DFT results

| Compound | Space group | Functional | Formation energy [eV/atom] |
|---|---|---|---|
| Y2Au2Zn3 | C2/m, no. 12 | HSE06 | -0.62 |